crystal  system  theory  remark  isotropic component of the ¹⁷O hyperfine tensor [MHz]  principal ¹⁷O HFCC (smallest in magnitude) [MHz]  principal value of A(¹⁷O) with the second-largest magnitude [MHz]  principal ¹⁷O hyperfine coupling constant of largest magnitude [MHz]
amorphous Ga-Zn oxide (Ga:Zn = 1:5)  O atom (neighbours Ga at 1.84 Å (which has 3 O), Zn at 1.95 Å (4 O), Zn at 1.96 Å (4 O); 2.88 Å from the defect) at an O vacancy (charge +1; the missing O was bonded to 1 Ga and 2 Zn; nearest metals Ga at 1.8 Å, Zn at 2.0 Å, Zn at 2.7 Å, Zn at 2.8 Å and Zn at 2.8 Å)  LAK on r2SCAN geometries  not checked against measurements; a learned potential made the glass; this form is never the stable one in HSE06  -43.6  -31.0  -31.1  -68.5